DFT (PBEsol) gives randomly distributed substitutional I on W sites in W (tungsten) (Im-3m) (N_defects/N_sites = 3.0/100) a typical I–I NN distance of 5.36 Å, a typical d_NN(I→W) of 2.75 Å and a typical W–W NN distance of 2.70 Å.